Compound & Space group & Theory & E$_{f}$ [eV/atom] \\
\hline
hexagonal O$_{13}$P$_{2}$W$_{3}$ & P$\bar{6}$2m & GGA-PBEsol & -2.21 \\